When fluorine substituting for oxygen adjacent to chlorine substituting for oxygen in monoclinic zirconia in P21/c, No. 14 (charge +1, spin 1/2, on the O site with 3 Zr at a mean 2.09 Å and the O site with 3 Zr at a mean 2.09 Å, about C1 symmetry, nucleus: Zr with 5 O at 2.11 to 2.21 Å, 1 F at 2.30 Å and 1 Cl at 2.45 Å, with the most spin) is calculated with DD-PBE0 on HSE06 geometries (remark: hardly checked against measurements for such a metal; the orbital term is left out, and may be large; the isotropic part lacks core polarization), the ⁹¹Zr anisotropic hyperfine coupling constant b (A∥ = a + 2b) is 13.2 MHz.